Simulation summary

ordered InTe0.25Se0.5S0.25, two-dimensional (2D) nanosheet by PBEsol (remark: doubtful: it includes the strain energy of another functional's geometry) → mixing energy relative to isostructural In4Se3S and In4Te3S sheets 1.300 meV/atom